Calculated properties

compound	space group	system	functional	remark	result
La4Ga2O9 cuspidine(20-1)	-	GaO2 termination above La4O5, from the bulk band edges	r2SCAN	-	conduction band minimum below the vacuum level 1.05 eV
CaSiN2	Pbca	interstitial N	HSE06	further charges may be stable	(+3/+1) defect level above the top of the valence band 0.41 eV; (+3/+1) defect level below the bottom of the conduction band 4.34 eV; (+1/0) defect level above the top of the valence band 0.96 eV; donor ionization energy (+1/0) 3.78 eV; acceptor ionization energy (0/-1) 1.96 eV; (0/-1) defect level below the bottom of the conduction band 2.79 eV
CoCrF5 (cobalt chromium fluoride)	Immm, No. 71	(010) surface plane, F termination above CoCrF3, from the bulk band edges	HSE06	-	valence band maximum below the vacuum level 8.09 eV
lanthanum hafnate pyrochlore	-	La interstitial (La(i)), at the chemical potential limit most favorable to the defect	r2SCAN with HSE06 band edges	further charges may be stable	ΔHf (EF = E_VBM + Eg/2) 0.85 eV
YMg2Co intermetallic	P-1, No. 2	(001) surface plane, Mg termination above Mg and Y	r2SCAN	-	direction-averaged surface stress (tensile positive) 0.0 N/m
sulvanite Cu3NbTe4	-	Te interstitial (Te(i))	HSE06	-	(+2/+1) defect level above the top of the valence band 0.09 eV; (+2/+1) defect level below the bottom of the conduction band 1.43 eV; (+1/0) defect level above the top of the valence band 0.55 eV; donor ionization energy (+1/0) 0.97 eV; acceptor ionization energy (0/-1) 1.41 eV; (0/-1) defect level below the bottom of the conduction band 0.11 eV
SrV(BO3)2(100)	P-1, No. 2	half a layer of O termination above B, O, half a layer of O and SrV	r2SCAN+U	-	m_loc of the uppermost V sites 0.79 μB
Gd4Al4O11 (gadolinium aluminum oxide)	Pm, No. 6	(001) surface plane, 2 O termination above Gd and Al2O, from the bulk band edges	r2SCAN	-	valence band maximum below the vacuum level 3.88 eV